1. ordered Sn0.5Ge0.5Bi2Te4 (#10), two-dimensional structure, 2 monolayers: DFT-LDA electron affinity 4.59 eV
2. BaLaNO (11-20) surface (#160), film thickness 7.5 Å: HSE06 hybrid DFT electron affinity 0.97 eV
3. HfSSe (#11), two-dimensional structure, 2 monolayers: HSEsol electron affinity 4.99 eV
4. Li2UBr6 (P-31c), sheet, 1 layer: r2SCAN+D3(BJ) (remark: not the ground state) electron affinity 5.19 eV
5. Zr3Se4Te2, neutral Se vacancy (site 2 of 2) in a sheet, 27-atom cell: HSE06 hybrid DFT (remark: doubtful) electron affinity 4.64 eV
6. Ag2HgGeS3Te (0 1 0) surface (#8), film thickness 4.0 Å: r2SCAN+D3(BJ) electron affinity 4.01 eV
7. SrGa2Si2 (11-20) surface (#164), film thickness 4.2 Å: MS-PBEl electron affinity 3.23 eV
8. Ba2TiS3Se (Immm), (010) surface, 12.2 Å film: HISS electron affinity 4.07 eV